RuAl intermetallic (space group Pm-3m), pair of substitutional manganese atoms on the Al sublattice, CsCl type structure, 108-site supercell, 3.02 Å apart, on lattice sites 2.98 Å apart, sharing 4 host neighbours, parallel moments by DFT (r2SCAN) (remark: not checked against measurements) => E(antiparallel) − E(this state) 0.009 eV
Cu (space group Fm-3m), Co-Mn complex formed by replacing two Cu atoms with one Co and one Mn, 108-site supercell, 4.38 Å apart, on lattice sites 4.37 Å apart, sharing 2 host neighbours, parallel moments by DFT (r2SCAN) (remark: not checked against measurements; a lower filling of the d orbitals may be missing) => E(antiparallel) − E(this state) 0.020 eV